Calculated properties

## a Si vacancy near the interface of SiO2 on Si0.75Ge0.25(001) strained to Si, 4.8 Å into the Si0.75Ge0.25 from interface 2, at a site bonded to 1 Ge + 3 Si
hybrid DFT (HSE06) results
remark: one site in one model; one charge is only metastable; a nearby site is lower; a lower state of another sort isn't counted; this method missed its lab check
(+1/0) charge transition level above the VBM of Si<sub>0.75</sub>Ge<sub>0.25</sub>: -0.16 eV
distance below the Si<sub>0.75</sub>Ge<sub>0.25</sub> CBM of the Fermi level at which charge states +1 and 0 have equal formation energy: 1.07 eV
+1/0 CTL referenced to the VBM of amorphous SiO<sub>2</sub>: 4.24 eV
E<sub>C</sub> − E<sub>t</sub> (+1/0, a-SiO<sub>2</sub>): 3.23 eV